We ran r²SCAN ΔSCF on r²SCAN+rVV10 geometries on a C atom (in C8H25N4Sn; bonded to 3 H and N; one of 8 alike) of reacted Sn(NMe2)4 (turned into C8H25N4Sn (with H from the slab, on Hf and O)) on OH-terminated m-HfO2(-111) (terminal OH: 2.3 nm⁻², bridging OH: 2.3 nm⁻²) (coverage 0.76 per nm²) (remark: not checked against measurements; other products may be lower) and found that its C 1s binding energy shift with respect to C bound to 3 H and one N in gas-phase TDMASn is -0.41 eV, its initial-state contribution to ΔE_B(C 1s), referenced to the C site with one N and 3 H neighbors in Sn[N(CH3)2]4(g) is 0.80 eV and its final-state (screening) part of the C 1s shift (relative to C bonded to 3 H and N in gaseous Sn(NMe2)4) is -1.21 eV.
When a C atom (in C8H21HfN2O2; bonded to 2 H, O and C; one of 2 alike) of the adsorbed product of the step O-Hf(NEtMe)3* + glycol → O-Hf(NEtMe)2(OCH2CH2OH)* + HNEtMe (earlier: Hf(NEtMe)4 binds at O-H and loses NEtMe as HNEtMe) on hydroxylated α-cristobalite SiO2(101) (single silanols, 4.9 OH/nm²) (coverage 0.61 per nm²) is calculated with r²SCAN ΔSCF on r²SCAN+rVV10 geometries (remark: not checked against measurements; the product may have lower forms), the core-level C 1s binding-energy shift (relative to C bonded to 2 H, O and C in gaseous glycol) is 0.07 eV, the initial-state part of the C 1s shift (relative to C bonded to 2 H, O and C in gaseous glycol) is 1.08 eV and the final-state (screening) part of the C 1s shift (relative to C bonded to 2 H, O and C in gaseous glycol) is -1.01 eV.